[r²SCAN+rVV10] TiN(111), with a full layer of NH in the places of the next N, reaction N-H* + GaMe3 → N-GaMe2* + CH4 (first ligand exchange), 0.93 nm² simulation cell: TS distance between the H and C atoms that become bonded = 1.34 angstrom, TS distance between the Ga and N atoms that become bonded = 1.99 angstrom, d(N–H) at the TS (bond cleaved) = 1.37 angstrom, d(Ga–C) at the TS (bond cleaved) = 2.28 angstrom, lower bound on the imaginary frequency of the transition state = 1168 cm⁻¹
[r²SCAN+rVV10] hydroxylated α-Al2O3(0001) (15.3 bridging OH nm⁻²), reaction O-H* + Zr(MeCp)2Me(OMe) → O-Zr(MeCp)2(OMe)* + CH4 (first ligand exchange), computational cell spanning 1.37 nm^2 (remark: crowded by its periodic images): saddle-point distance R(H···C) of the bond formed in the reaction = 1.56 angstrom, saddle-point distance R(Zr···O) of the bond formed in the reaction = 2.46 angstrom, TS bond length of the scissile O-H bond = 1.10 angstrom, TS bond length of the scissile Zr-C bond = 2.49 angstrom, lower bound on the imaginary frequency of the transition state = 290 cm⁻¹